{"formula": "CuBiHfS4", "sg": "#74", "case": "Ti_Hf, 1-in-4 replacement", "xc": "MACE-MPA-0 (machine-learned potential)", "substitution energy [eV]": 0.94}
{"formula": "ordered In0.125Al0.875As", "sg": "#25", "case": "Zn_In, 1-in-4 replacement", "xc": "PET-OMat-S (machine-learned potential)", "substitution energy [eV]": 0.09}
{"formula": "Zr4SiC2", "sg": "#63", "case": "Cl_C, 1-in-8 replacement", "xc": "r2SCAN meta-GGA", "substitution energy [eV]": 0.16}
{"formula": "Heusler FeCo2Ge", "sg": "Fm-3m", "case": "Al substituting for Fe, 1 in 8", "xc": "GGA-PBEsol", "substitution energy [eV]": -0.85}
{"formula": "L12 FePt3", "case": "Mo_Pt, 1-in-24 replacement", "xc": "r²SCAN-L", "remark": "not the ground state; doubtful: it includes the strain energy of another functional's geometry", "substitution energy [eV]": -0.11}
{"formula": "LiFeAl2O6", "sg": "#12", "case": "Co_Fe, 1-in-5 replacement", "xc": "r2SCAN meta-GGA", "remark": "not the ground state; doubtful: the cell isn't fully relaxed", "substitution energy [eV]": 1.72}
{"formula": "D0c Pt3Al", "case": "W_Pt (site 1 of 2), 1-in-24 replacement", "xc": "rev-vdW-DF2", "remark": "doubtful: it includes the strain energy of another functional's geometry", "substitution energy [eV]": 1.23}
{"formula": "MAX-phase Mo2GaC", "case": "Se_C, 1-in-8 replacement", "xc": "GGA-PBEsol", "substitution energy [eV]": 2.79}
{"formula": "In3AlAs4", "sg": "Cm", "case": "Fe substituting for Al (site 2 of 2), 1 in 6", "xc": "DFT-LDA", "remark": "doubtful: it includes the strain energy of another functional's geometry", "substitution energy [eV]": 2.66}
{"formula": "Mg2PN3", "sg": "#36", "case": "Bi_P, 1-in-8 replacement", "xc": "LAK", "remark": "doubtful: it includes the strain energy of another functional's geometry", "substitution energy [eV]": 7.51}
{"formula": "Cu3NbS3Se", "sg": "#160", "case": "Mg_Cu, 1-in-12 replacement", "xc": "HSE06 hybrid DFT", "remark": "doubtful: it includes the strain energy of another functional's geometry", "substitution energy [eV]": -0.06}
{"formula": "Zn4Se3Te", "sg": "Pmm2", "case": "Sb substituting for Te, 1 in 4", "xc": "SevenNet-l3i5+D3(BJ) (machine-learned potential)", "remark": "doubtful: it relaxed to a cell whose proportions differ from the given one's by over 8%", "substitution energy [eV]": 1.02}
{"formula": "Zn3SeTe2", "sg": "#25", "case": "Bi_Te (site 2 of 3), 1-in-8 replacement", "xc": "GGA-PBEsol", "substitution energy [eV]": 1.80}
{"formula": "Ca2GaAl2", "sg": "#12", "case": "Li_Ga, 1-in-6 replacement", "xc": "rMS-RPBEl", "remark": "doubtful: it includes the strain energy of another functional's geometry", "substitution energy [eV]": 1.14}
{"formula": "AuAg2", "sg": "#70", "case": "Cd_Ag (next to 8 Ag and 4 Au), 1-in-16 replacement", "xc": "r²SCAN+SOC", "remark": "doubtful: it includes the strain energy of another functional's geometry", "substitution energy [eV]": -0.32}
{"formula": "Hf4C3O", "sg": "Cmmm", "case": "N substituting for C (site 1 of 2), 1 in 12", "xc": "PET-OMat-S (machine-learned potential)", "substitution energy [eV]": -1.38}
{"formula": "CaTi2O4", "sg": "#63", "case": "Ag_Ca, 1-in-6 replacement", "xc": "GGA-PBEsol", "substitution energy [eV]": 4.54}
{"formula": "chalcopyrite ZnSiAs2", "sg": "#122", "case": "Ga_Zn, 1-in-8 replacement", "xc": "MACE-MPA-0 (machine-learned potential)", "substitution energy [eV]": -0.01}
{"formula": "Sc10Sb3Te3", "sg": "#189", "case": "In_Sc (next to 3 Sb, 2 Sc and 3 Te), 1-in-20 replacement", "xc": "r2SCAN meta-GGA", "substitution energy [eV]": 1.65}
{"formula": "CaIrPtSi2", "sg": "Cmme", "case": "Ru substituting for Ir, 1 in 6", "xc": "r2SCAN meta-GGA", "substitution energy [eV]": 0.54}
{"formula": "Fe5Co3B4", "sg": "#8", "case": "Ni_Fe (site 4 of 5), 1-in-15 replacement", "xc": "MACE-MPA-0 (machine-learned potential)", "substitution energy [eV]": 0.17}
{"formula": "CaCu2As2", "sg": "#67", "case": "Co_Cu (5-fold site), 1-in-12 replacement", "xc": "r²SCAN+rVV10", "substitution energy [eV]": -0.11}
{"formula": "InGa5PAs5", "sg": "#3", "case": "O_As (site 3 of 3), 1-in-10 replacement", "xc": "BEEF-vdW", "remark": "doubtful: it includes the strain energy of another functional's geometry", "substitution energy [eV]": -0.74}
{"formula": "IrCo2Ga", "sg": "#216", "case": "Au_Co (next to 4 Co and 4 Ir), 1-in-16 replacement", "xc": "optPBE-vdW", "remark": "doubtful: it includes the strain energy of another functional's geometry", "substitution energy [eV]": 1.13}
{"formula": "beta-MgMoO4", "sg": "#12", "case": "Ga_Mg (site 1 of 2), 1-in-8 replacement", "xc": "GGA-PBEsol", "substitution energy [eV]": 3.87}
{"formula": "Ti3Se2", "sg": "#139", "case": "P_Se, 1-in-10 replacement", "xc": "r²SCAN+D3(BJ)", "substitution energy [eV]": 0.72}
{"formula": "GeSi7C7Sn", "sg": "P3m1", "case": "Al substituting for Si (site 4 of 7), 1 in 21", "xc": "HSE06 hybrid DFT", "substitution energy [eV]": -1.71}
{"formula": "NaCl-type BaO", "case": "P_O, 1-in-16 replacement", "xc": "GGA-PBEsol", "substitution energy [eV]": 5.54}
{"formula": "Sr2TeI2", "sg": "#164", "case": "Se_Te, 1-in-7 replacement", "xc": "HSE06+D3(BJ)", "remark": "doubtful: it includes the strain energy of another functional's geometry", "substitution energy [eV]": -0.62}
{"formula": "Y10In3Te3", "sg": "#189", "case": "S_Te, 1-in-6 replacement", "xc": "HSE06 hybrid DFT", "substitution energy [eV]": -0.06}
{"formula": "wurtz-stannite Cu2CdSiSe4", "case": "Te_Cu, 1-in-8 replacement", "xc": "GGA-PBEsol", "substitution energy [eV]": 2.09}
{"formula": "3R-LaCuO2", "case": "Ge_Cu, 1-in-8 replacement", "xc": "GAM", "remark": "doubtful: it includes the strain energy of another functional's geometry", "substitution energy [eV]": 0.70}